DFT results

Q: What does r2SCAN+rVV10//rev-vdW-DF2 give for NH2 on Ru(0001) with 6.9 preadsorbed Cl atoms per nm² (A = 1.02 nm²) (remark: the same calculation in rev-vdW-DF2 missed its lab check on clean surfaces)?
A: The ΔE_f [NH3(g)/H2(g) reference] is -0.17 eV and the change in adsorption energy relative to the clean surface (positive = weaker binding) is 0.64 eV.

Q: What does LAK on r2SCAN geometries give for a Zn atom (bonded to 4 O at 1.94 to 2.00 Å) in amorphous In-Zn-O with In:Zn = 1:5 (undefected host, quenched structure no. 5) (remark: such values missed their lab check; a learned potential made the glass)?
A: The ⁶⁷Zn quadrupolar coupling constant C_Q is 22.7 MHz.

Task: estimate the r2SCAN meta-GGA result for an O atom (bonded to 2 In and 2 Zn; 2.83 Å from the defect) at interstitial H (charge -1; as H on metal; nearest metals Zn at 1.6 Å, Zn at 1.7 Å, Zn at 2.7 Å, In at 2.9 Å and Zn at 3.2 Å) in amorphous In-Zn oxide (In:Zn = 1:3) (remark: not checked against measurements; a learned potential made the glass; usually not the lowest form at this charge; includes a lasting rearrangement of the glass; without the cell's charged background, about 0.2 eV higher per unit of positive charge; with the core hole its sign may differ).
Answer: initial-state chemical shift of the O 1s binding energy from its mean in the defect-free film -0.18 eV and initial-state oxygen 1s core-electron binding energy minus that of the same atom without the defect -0.05 eV

Q: What does LAK on r2SCAN geometries give for a Zn atom (bonded to 4 O; 2.63 Å from the defect) at interstitial H (charge +1; as a hydroxyl; nearest metals Ga at 2.5 Å, Zn at 2.6 Å, Ga at 3.2 Å, Zn at 3.3 Å and Ga at 3.3 Å) in amorphous Ga-Zn-O with Ga:Zn = 2:1 (remark: such values missed their lab check; a learned potential made the glass; includes a lasting rearrangement of the glass)?
A: The ⁶⁷Zn quadrupolar coupling constant C_Q is 34.4 MHz.

Q: What does r2SCAN meta-GGA give for tetragonal P42/nmc HfO2 with Ba and Mo substituting 3.12% and 3.12% of the cations, respectively (zero stress, one Hf30BaMoO64 special quasirandom structure (SQS)) (remark: not checked against measurements)?
A: The theoretical bandgap energy (counting any defect levels) is 2.57 eV.

Task: estimate the r2SCAN meta-GGA result for an added nitrogen atom in amorphous MoN (in a single cell, at the most stable site, nearest Mo atoms at 2.08, 2.10, 2.10, 2.19, 2.26, 2.34 Å) (remark: a learned potential made the glass).
Answer: q_Bader(N) -1.49 e, approximate partial volume of N 3.1 Å3 and displacement of the most displaced host atom (N) 0.26 angstrom

Task: estimate the r2SCAN+rVV10 result for one He atom in borosilicate glass with four B to 15 Si (modelled as Si30B8O72) (at one cell's bottleneck, in a ring of 8 Si, 2 B and 10 O atoms, centred 1.99 Å from the nearest atom of the undisturbed glass, closest contact He to O 2.23 Å, at the transition state) (remark: the glass is a bond-switching model).
Answer: q_Bader(He) -0.02 e, maximum displacement magnitude among the glass matrix atoms 0.36 angstrom and strain energy of the glass network 0.10 eV

Task: estimate the r2SCAN meta-GGA result for CdTe (space group F-43m) (in compression along [100], other stresses relaxed).
Answer: strain perpendicular to both the compression axis and [010] at 24% axial shortening 10.4 %, strain perpendicular to both the compression axis and [010] at 26% axial shortening 11.2 % and strain perpendicular to both the compression axis and [010] at 28% axial shortening 12.0 %

Q: What does HSE06 hybrid DFT give for an O atom (bonded to 1 Si at 1.80 Å and 2 Hf at 2.03 to 2.12 Å; 3.4 Å from the defect's centre; at the interface) at an O vacancy (charge -2; 3.4 Å into the monoclinic HfO2 from the interface) in a stack of monoclinic HfO2(001)/amorphous SiO2 stack (remark: one small model of the interface)?
A: The ground-state IAO charge of O is -0.77 e.

Task: estimate the r2SCAN ΔSCF on HSE06 geometries result for an Al atom (bonded to 5 O at 1.76 to 1.90 Å; 4.6 Å from the defect's centre; 3.3 Å into the amorphous Al2O3 from the other interface) at an O vacancy with added H (charge +3; 3.7 Å into the amorphous Al2O3 from the interface) in a stack of a-Al2O3 on a-InGaZn4O7 (remark: atoms' shifts narrowly missed their lab check; one small model of the interface; includes a wider rearrangement of the stack; atoms move off their sites; the passivant doesn't stay bonded at the defect; a lower structure may be missing; the frozen core made Al's shifts 12% off in test molecules).
Answer: Al 2p chemical shift relative to the same atom in the absence of the defect 0.76 eV

Task: estimate the DFT-LDA result for Zn-Ti co-doped h-BN-like Al0.75Sc0.25N (8.33% Zn, 8.33% Ti of cation sites), constrained to be planar (zero stress, one Al28Sc12Ti4Zn4N48 special quasirandom structure (SQS)) (remark: not checked against measurements).
Answer: cell parameter a 3.395 angstrom and lattice constant c 4.251 angstrom

Q: What does r2SCAN meta-GGA give for a near-interface Si dangling bond with two Si and one Ge back-bonds at SiO2 on Si-strained Si0.5Ge0.5(001) (0.8 Å into the Si0.5Ge0.5 from interface 2, total charge 0, reaction: Si-H + HF → Si-F + H2) (remark: one path at one site in one model; the reactants have a lower arrangement; only H's modes are counted; not checked against measurements)?
A: The ΔZPE of the forward barrier for H is -0.120 eV, the zero-point energy correction to the forward activation energy, with deuterium is -0.085 eV, the ΔZPE of the reverse barrier with hydrogen is -0.028 eV, the zero-point vibrational energy correction to the reverse activation barrier, deuterium isotope is -0.020 eV, the ZPE correction to the reaction energy (H) is -0.091 eV and the reaction-energy shift from zero-point motion for ²H is -0.065 eV.

Task: estimate the HSE06 hybrid DFT result for the In-Zr pair (In_{Hf}–Zr_{Hf}) in monoclinic HfO2 (space group P2_1/c) (charge 0, spin 1/2, about C1 symmetry, nucleus: Zr with 7 O at 2.02 to 2.27 Å, part of the defect, 3.87 Å from the atom with the most spin) (remark: the isotropic part lacks core polarization).
Answer: axial hyperfine parameter b of ⁹¹Zr (defined by A∥ = a + 2b) -0.08 MHz

Q: What does r2SCAN ΔSCF on r2SCAN+rVV10 geometries give for a Ti atom (in C6H18N3Ti; bonded to 3 N, and to Si of the surface) of the adsorbed product of the step Ti(NMe2)4 → Ti(NMe2)3* + NMe2* on clean Si(100)-p(2×2) with buckled dimers (at a coverage of 0.85/nm²) (remark: not checked against measurements; the product may have lower forms; less sure, as electrons probably drifted into a level that the hole pulls down; less sure for a transition metal in a compound)?
A: The core-level Ti 2p3/2 binding-energy shift (relative to Ti bonded to 4 N in gaseous Ti(NMe2)4) is 0.13 eV and the final-state (screening) part of the Ti 2p3/2 shift (relative to Ti bonded to 4 N in gaseous Ti(NMe2)4) is -2.21 eV.

Task: estimate the r2SCAN ΔSCF result for a Ga atom (neighbours O at 1.83, 1.89, 1.90 and 1.91 Å; H at 1.74 Å; nearest metal In at 2.90 Å; 1.74 Å from the defect) at interstitial H (charge -1; as H on metal; nearest metals Ga at 1.7 Å, In at 1.9 Å, In at 2.4 Å, Ga at 2.9 Å and Ga at 3.4 Å) in amorphous In-Ga-O with In:Ga = 1:2 (remark: not checked against measurements; a learned potential made the glass; usually not the lowest form at this charge; without the cell's charged background, about 0.2 eV higher per unit of positive charge).
Answer: ΔE_B(Ga 2p) with respect to the pristine-film Ga average -0.46 eV

Task: estimate the HSE06 hybrid DFT result for interstitial H next to interstitial H in α-quartz GeO2 (space group P3121) (charge +1, spin 1/2, about C1 symmetry, nucleus: O with 2 Ge at 1.75 to 1.79 Å, 1.79 Å from the atom with the most spin) (remark: this charge is never the stable one).
Answer: ¹⁷O A-tensor eigenvalue of smallest magnitude -27.2 MHz, ¹⁷O principal hyperfine coupling constant (middle by magnitude) -28.9 MHz, ¹⁷O HFC principal value A_ii (greatest in magnitude) -128 MHz and core spin-polarisation contribution to A_iso(¹⁷O) 27.6 MHz

Task: estimate the DFT (PBEsol) result for polar Pca2₁ Hf0.5Zr0.5O2 containing Ga on 12.5% of cation sites together with compensating O-site vacancies on 3.12% of O sites ((001) film, 0% biaxial strain, Hf14Zr14Ga4O62 SQS cell, homogeneous polarization switching via Pbcm with O crossing the cation planes) (remark: not checked against measurements; includes an atom's hop to another site).
Answer: energy barrier for polarization reversal 143.9 meV per formula unit, energy difference between the reversed and initial states at fixed dopant positions 16.7 meV per formula unit and half the switched polarization along c 75.6 μC cm⁻²

Q: What does r2SCAN meta-GGA give for SiO2 (space group P4_12_12) (α-cristobalite, shear on (011) along [100], other stresses relaxed) (remark: not checked against measurements; approximate; only a few wavevectors were tested)?
A: The critical true stress σ_c (elastic instability occurs first) is 17.2 GPa and the engineering shear strain at which the crystal first becomes unstable is 47.8 %.

Task: estimate the RPBE result for the F-doped Σ9 (114)[1-10] symmetric tilt grain boundary in bcc W (solute coverage 1.17 atoms/nm²) (remark: the same calculation in r2SCAN missed its lab check).
Answer: segregation energy at the most stable site, relative to the most stable site in bulk W (negative = bound) -3.13 eV

Task: estimate the rev-vdW-DF2 result for Cu(CF3C(O)CC(CF3)O)(vtms) adsorbed on Al/Cu-terminated η2-CuAl(001) (axes b < c < a) (vtms: vinyltrimethylsilane, SiC5H12) (remark: this method missed its lab check).
Answer: formation energy relative to Cu(s), CH4(g), SiH4(g), H2O(g), HF(g) and H2(g) 10.50 eV

Q: What does r2SCAN meta-GGA give for Os replacing Ti (Os_{Ti}) in tetragonal SrTiO3 (space group I4/mcm) (spin state with total moment 2 μB for defect charge +2 and 3 μB for defect charge +1) (remark: depends on the cell's size; may include a distortion of the host itself; such values missed their lab check)?
A: The 0 K emission peak width (FWHM) for capture of a CBM electron by the +2 charge state is 0.52 eV.

Task: estimate the PBEsol on rescaled r2SCAN geometries result for an isolated 1.17 nm thick (001) slab of TaAs (space group I4_1md) (8 atomic layers thick, inequivalent surfaces, Ta-terminated top covered by an ordered nitrogen overlayer at 8.4 atoms nm⁻², T = 300 K, current ∥ the more conductive in-plane ⟨100⟩ axis) (remark: not checked against measurements).
Answer: ballistic conductance divided by width (G_b/W) 6.00 G₀/nm, G_ballistic/A 0.399 ×10¹⁵ S/m², per-area ballistic conductance ratio (G/A)/(G/A)_bulk 9.85 and bulk-normalized conductivity (CRTA, same τ as bulk) 6.99

Task: estimate the r2SCAN on r2SCAN+rVV10 geometries result for a C atom (bonded to H and 2 C, and to Mo of the surface) of intact adsorbed RuCp2 on clean Mo(110) surface (at a coverage of 0.89/nm²) (remark: partly dissociated, with a bond stretched by over 18%).
Answer: Bader effective charge of carbon in the ground state -0.22 e, C Bader charge (core-hole state, incl. hole charge) -1.23 e and number of electrons gained by the adsorbate on core-hole formation from Bader analysis, which overestimates the charge transfer 0.90

Q: What does r2SCAN+rVV10 on rev-vdW-DF2 geometries give for an ordered monolayer of the carboxylic acid C12H24O2 (R-COOH → RCOO* + H*, R = undecyl, H* on a surface anion) on bare rutile TiO2(110) (3.49 molecules per nm², 2 per cell) (remark: this kind of calculation missed its lab check; sensitive to the slab's thickness; such changes were mostly too negative)?
A: The work function shift relative to the uncoated surface, from the vacuum potential step in the absence of band bending is -1.24 eV.